At the rev-vdW-DF2 level, an adlayer of Cp on N-terminated ε-TaN(10-11) (periodic surface cell of 1.12 square nanometres) shows a work function (0.9 per nm²) of 3.82 eV, a mean Bader charge per adsorbate (0.9 per nm²) of -0.99 e, a work function (1.8 per nm²) of 3.45 eV, a mean Bader charge per adsorbate (1.8 per nm²) of -0.74 e, a work function (3.6 per nm²) of 3.07 eV and a mean Bader charge per adsorbate (3.6 per nm²) of -0.54 e.
According to rev-vdW-DF2, CH3CHC(O)CHCHC on Rh(211) has a net Bader charge on the adsorbate of -0.79 e, a work function change on adsorption (one adsorbate per 1.07 nm²) of -0.41 eV and a highest harmonic wavenumber of the adsorbate of 3009 cm-1.
At the r2SCAN level, In-doped wurtzite Al0.67Sc0.33N with In on 8.33% of cation sites (unstressed, one Al28Sc16In4N48 SQS, uniform polarity inversion across the flat-layer hexagonal state) (remark: the same calculation in r2SCAN+rVV10 missed its lab check; real films switch at far lower fields) shows an intrinsic coercive field from the path's steepest slope (forward) of 15.2 MV/cm and an intrinsic coercive field from the path's steepest slope (backward) of 15.6 MV/cm.
According to r2SCAN on r2SCAN+rVV10 geometries, an O atom (bonded to H and C) of intact adsorbed acetic acid on clean Ge(100)-p(2×2) surface with asymmetric dimers (surface coverage 0.78 nm⁻²) has a Bader charge of O (ground state) of -1.20 e.
At the one-shot HSE06 on r2SCAN+rVV10 orbitals and geometries level, a vacuum-separated Hf0.5Zr0.5O2 (001) slab containing 6 cation planes and constructed from the non-centrosymmetric orthorhombic structure (space group Pca2_1) (polar axis c, Hf and Zr in alternate planes, 1×2 cell, with 2 × (OH⁻ added on the positive face and H⁺ added on the negative face), doped with 1 Ge for Hf per 53 Å² cell, dopants in the middle layers) (remark: not checked against measurements) shows a solution energy (taking up rutile GeO2 and giving off monoclinic HfO2) of 0.700 eV per Ge.
According to r2SCAN on r2SCAN+rVV10 geometries, the reaction Si-O + HCl → Si-Cl + H-O of one molecule with one Si-O bond in OSG (SiCOH) with one methyl group per Si atom (modeled as Si22C22O33H66) (at one 1.64 Å bond picked for a low transition state, with the attacked Si bonded to O at 1.62, O at 1.64, O at 1.65 and C at 1.84 Å, and the leaving O to 2 Si at an angle of 127° to the bond) (remark: barely checked against measurements; the glass is a bond-switching model; probably about 0.2 eV too low, to judge by coupled cluster on molecules) has a transition-state energy (relative to the free gas and the empty glass) of 1.04 eV and an activation barrier (from the molecule's lowest state beside the bond) of 1.32 eV.
According to LAK on r2SCAN geometries, an O atom (bonded to 3 Ga at 1.83 to 1.93 Å) in amorphous Ga-Zn oxide (Ga:Zn = 5:1) (defect-free, quenched sample 1) (remark: such values missed their lab check; a learned potential made the glass) has a quadrupole coupling C_Q of ¹⁷O of 6.58 MHz.
At the LAK on r2SCAN geometries level, a Zn atom (bonded to 5 O; 3.65 Å from the defect) at an O vacancy (charge 0; the missing O was bonded to 2 Ga and 2 Zn; nearest metals Ga at 1.5 Å, Ga at 1.6 Å, Zn at 2.5 Å, Zn at 3.3 Å and Zn at 3.6 Å) in amorphous InGaZnO4 of low density (5.24 g/cm³) (remark: such values missed their lab check; a learned potential made the glass) shows a quadrupole coupling C_Q of ⁶⁷Zn of 8.7 MHz.
According to transition-state theory with Eckart tunneling on ωB97M-V//ωB97X-D3(BJ), the gas-phase reaction RuO4 + SiF(OSiH3)3 → RuO3(OSi(OSiH3)3)F (second reactant: a molecular model of a fluoride; surface modeled: silica) (remark: not checked against measurements; a lower saddle may exist) has a log10 of the reaction probability per collision (100 °C, high-pressure limit) of -24.6, a log10 of the reaction probability per collision (200 °C, high-pressure limit) of -20.5, a log10 of the reaction probability per collision (300 °C, high-pressure limit) of -17.9 and a log10 of the reaction probability per collision (400 °C, high-pressure limit) of -16.0.
According to r2SCAN+rVV10, the reaction Si2H6(g) → SiH3* + SiH3* (dissociative adsorption; SiH3 goes to the Si atom and SiH3 to the Ge atom) at the two atoms of one dimer (bare Si and bare Ge) on otherwise H-terminated Si(001)-(2×1) (2.36 nm² simulation cell) (remark: not checked against measurements) has an adsorption energy before reaction (negative if bound) of -0.52 eV and a reaction energy (from the separated reactants to the product) of -2.41 eV.
At the HSE06 on r2SCAN+rVV10 geometries level, a free-standing (001) film of 2 cation layers cut from non-polar orthorhombic (Pbcn) ZrO2 (indexed on a 5.0 × 5.6 × 5.2 Å cell, bare) (remark: not checked against measurements; the Pbcn crystal isn't quite a minimum; the film left that phase as it relaxed, and what it became depends on the search; the k-mesh can miss a band edge) shows an ionisation energy (mean of both faces) of 7.84 eV, an electron affinity (mean of both faces) of 2.23 eV and a calculated band gap (counting any surface states) of 5.61 eV.
According to HSE06, Te on Si's site in diamond cubic Si (Fd-3m) has a distance from the Te atom to its nearest neighbour, Si (charge +2) of 2.60 Å, a displacement of the Te atom from the lattice site (charge +2) of 0.04 Å, a distance from the Te atom to its nearest neighbour, Si (charge +1) of 2.60 Å, a displacement of the Te atom from the lattice site (charge +1) of 0.01 Å, a distance from the Te atom to its nearest neighbour, Si (charge 0) of 2.62 Å and a displacement of the Te atom from the lattice site (charge 0) of 0.05 Å.
At the B2GP-PLYP-D3(BJ)//ωB97X-D3(BJ) level, the gas-phase dissociative electron attachment e⁻ + SnF2Br → SnF2 + Br⁻ (remark: not checked against measurements) shows a thermochemical threshold energy at 0 K of -2.22 eV.
According to HSE06 ΔSCF on r2SCAN+rVV10 geometries, an N atom (in C8H18MoN2; bonded to C and Mo; accepting an H bond from O; one of 2 alike) of the adsorbed product of the step O-Mo(NtBu)2(NMe2)* + H → O-Mo(NtBu)2* + HNMe2 (earlier: Mo(NtBu)2(NMe2)2 binds at O-H and loses NMe2 as HNMe2) on α-cristobalite SiO2(101) surface with 4.9 single silanol groups per nm² (surface coverage 0.61 nm⁻²) (remark: its lab check passed, but had no case like this; the product may have lower forms) has a core-level N 1s binding energy (from the vacuum level of the adsorbate-free surface, calibrated to one measured line) of 402.93 eV.
According to HSE06 (partly with r2SCAN force constants) + T-matrix and Boltzmann transport, F on P's site in zinc-blende InP (F-43m) (neutral, F relaxed off the site, like an interstitial beside a vacancy) (remark: the same calculation in r2SCAN missed its lab check; rough, as an atom is too loosely held to be harmonic) has a lattice thermal conductivity at 300 K (1e17 defects/cm³) of 70.3 W/(m K), a lattice thermal conductivity at 300 K (1e18 defects/cm³) of 61.6 W/(m K), a lattice thermal conductivity at 300 K (1e19 defects/cm³) of 38.2 W/(m K) and a lattice thermal conductivity at 300 K (1e20 defects/cm³) of 17.0 W/(m K).
At the PBE0-D3(BJ)//ωB97X-D3(BJ) level, the gas-phase dissociative ionization e⁻ + Nb(NtBu)(NEt2) → Nb(NtBu) + NEt2⁺ (rearranged) + 2 e⁻ (remark: not checked against measurements; a ground state's spin is unsure) shows a thermochemical threshold energy at 0 K of 8.32 eV.